First-principles data

ωB97M-V/C-PCM//B3LYP-D4 run on aqueous cleavage of the Si-Cl bond of Si(OSiH3)2(OH)-Cl (a cluster model of SiO2 with leftover Cl) by HF, with 3 extra explicit water molecules and 1 M etchant, via an associative route (remark: this method missed its lab check; the change with temperature is unreliable) finished: base-10 logarithm of the per-bond Eyring rate in s⁻¹ at 80 °C and an etchant concentration of 1 mol L⁻¹ = 3.6
ωB97M-V/C-PCM//B3LYP-D4 run on the aqueous cleavage of the Si-O bond of Si(OH)2-O in the ring Si(OH)2O(Si(OH)2O)3 (a cluster model of SiO2) by water (helped by H3PO4), 3 further explicit waters, etchant at 1 mol/L, associative path (remark: this method missed its lab check; the change with temperature is unreliable) finished: base-10 logarithm of the per-bond Eyring rate in s⁻¹ at 80 °C and an etchant concentration of 1 mol L⁻¹ = 0.6, base-10 logarithm of the per-bond Eyring rate in s⁻¹ at 160 °C and an etchant concentration of 1 mol L⁻¹ = 1.1
ωB97M-V/C-PCM//B3LYP-D4 run on hydrolysis of the Ga–P bond in the GaP cluster model GaCl₂(H₂O)-PH₂ by H2O in aqueous solution, microsolvated by 3 additional waters, hydrolysis in pure water (remark: this method missed its lab check; the change with temperature is unreliable; the metal has fewer neighbors than in many solids, so may react far more easily than its film; the metal may hold too few waters; ωB97M-V's barriers on metals are below measured ones) finished: log10 of the Eyring rate constant per bond (s⁻¹) in pure water at 80 °C = 3.6, log10 of the Eyring rate constant per bond (s⁻¹) in pure water at 160 °C = 3.8
ωB97M-V/C-PCM//B3LYP-D4 run on HF₂⁻-induced splitting of Sn(OH)₃-OSn(OH)₃ (SnO₂ model cluster) at its Sn–O bond under aqueous conditions, pathway with the entering group first bound to the metal, at 1 M etchant with 3 more explicit waters (remark: this method missed its lab check; the change with temperature is unreliable; the metal has fewer neighbors than in many solids, so may react far more easily than its film; the metal may hold too few waters; ωB97M-V's barriers on metals are below measured ones; forms with a further bridge, which can be much lower, were left out) finished: base-10 logarithm of the per-bond Eyring rate in s⁻¹ at 80 °C and an etchant concentration of 1 mol L⁻¹ = 4.9